Simulation summary

boron subarsenide (B6As) was studied in r2SCAN, where its density equals 3.59 g/cm³, its energy above competing phases equals -180 meV/atom and its cohesive energy equals 5.90 eV/atom. When it is measured, the density is 3.59 g/cm³ (boron carbide type, rhombohedral, 300 K, pycnometric).
Within LDA, Hf3ScN4 [#129] is found to have a density of 11.94 g/cm³, an energy above competing phases of 23 meV/atom and a states at Fermi level of 0.26 per eV per atom.
magnesium germanium nitride (MgGeN2) [#92] was studied in r2SCAN, where its density equals 4.28 g/cm³, its energy above competing phases equals 37 meV/atom and its cohesive energy equals 4.49 eV/atom. Experiment gives MgGeN2 (Pna21) a density of 4.41 g/cm³ (X-ray density, X-ray powder diffraction).
Within r²SCAN+rVV10, Be7ZnCd2Te10 [#5] is found to have a density of 5.40 g/cm³, an energy above competing phases of 28 meV/atom and a cohesive energy of 3.28 eV/atom.
Within r²SCAN+rVV10, KSiAs [P63mc] is found to have a density of 3.06 g/cm³, an energy above competing phases of 178 meV/atom and a cohesive energy of 3.24 eV/atom.
Ge3P7Se3 [#4] was studied in r²SCAN+rVV10, where its density equals 3.90 g/cm³, its energy above competing phases equals 35 meV/atom and its cohesive energy equals 3.55 eV/atom.
CdMn4S5 [I4/m] was studied in r2SCAN, where its density equals 4.56 g/cm³, its energy above competing phases equals 68 meV/atom and its cohesive energy equals 3.87 eV/atom.
V5Ta3O20 [#1] was studied in r²SCAN+U, where its density equals 4.20 g/cm³ and its energy above competing phases equals 17 meV/atom.
Within r²SCAN+rVV10, TaBi3O7 [#20] is found to have a density of 9.44 g/cm³, an energy above competing phases of 20 meV/atom and a cohesive energy of 5.22 eV/atom. In experiments on TaBi3O7 (phase not stated), the density is 9.327 g/cm³ (from XRD lattice parameters).
Within r²SCAN+rVV10, Sc4Se3S [#166] is found to have a density of 4.77 g/cm³, an energy above competing phases of 42 meV/atom, a cohesive energy of 5.41 eV/atom and a states at Fermi level of 0.54 per eV per atom.
InGe2As [#25] was studied in r²SCAN+rVV10, where its density equals 5.49 g/cm³, its energy above competing phases equals 53 meV/atom and its cohesive energy equals 3.58 eV/atom.
ScCsO2 [#61] was studied in r²SCAN+rVV10, where its density equals 4.32 g/cm³, its energy above competing phases equals -8 meV/atom and its cohesive energy equals 5.65 eV/atom.
Within r2SCAN, Ga2Ag2TeS3 [#5] is found to have a density of 5.10 g/cm³, an energy above competing phases of 25 meV/atom and a cohesive energy of 3.34 eV/atom.
Within r2SCAN, Pb3GaInTl [#129] is found to have a density of 9.93 g/cm³, an energy above competing phases of 41 meV/atom, a cohesive energy of 2.60 eV/atom and a states at Fermi level of 0.44 per eV per atom.
Within PBEsol, CoNi5S4 [#5] is found to have a density of 6.27 g/cm³, an energy above competing phases of 25 meV/atom and a states at Fermi level of 0.47 per eV per atom.
Within r2SCAN, Zr4Sc3CuN8 [#166] is found to have a density of 5.99 g/cm³, a cohesive energy of 6.59 eV/atom and a states at Fermi level of 0.153 per eV per atom.
Within r²SCAN+rVV10, Cu2SeS3 [P21] is found to have a density of 5.02 g/cm³, an energy above competing phases of 22 meV/atom, a cohesive energy of 3.55 eV/atom and a states at Fermi level of 0.51 per eV per atom.
GaKAs4 [#62] was studied in r2SCAN, where its density equals 4.38 g/cm³, its energy above competing phases equals 1 meV/atom and its cohesive energy equals 2.93 eV/atom.
Within r2SCAN, NbGe [#62] is found to have a density of 7.66 g/cm³, an energy above competing phases of 273 meV/atom, a cohesive energy of 5.34 eV/atom and a states at Fermi level of 0.78 per eV per atom.
NbNF2 [#108] was studied in r2SCAN, where its density equals 3.57 g/cm³, its energy above competing phases equals 251 meV/atom and its cohesive energy equals 5.43 eV/atom.
Within r2SCAN, Au3Ge2Si3P6 [#217] is found to have a density of 6.38 g/cm³ and a cohesive energy of 3.89 eV/atom.
Within r2SCAN, Ni2TaTe2 [#164] is found to have a density of 8.51 g/cm³, an energy above competing phases of 189 meV/atom, a cohesive energy of 4.57 eV/atom and a states at Fermi level of 0.57 per eV per atom.
Within r2SCAN, AlYTe2Cl2 [#13] is found to have a density of 3.63 g/cm³, an energy above competing phases of 16 meV/atom and a cohesive energy of 4.10 eV/atom.
IrTiSbO6 [#102] was studied in r2SCAN, where its density equals 7.64 g/cm³, its energy above competing phases equals 26 meV/atom and its cohesive energy equals 5.39 eV/atom.